With r2SCAN, we obtain for Cd_C in zinc-blende silicon carbide (net charge: +1, number of unpaired electrons: 3) a distance from Cd to Si (the 4 nearest Si) of 2.31 Å and a stretching force constant between Cd and Si (the 4 nearest Si) of 11.9 eV/Å².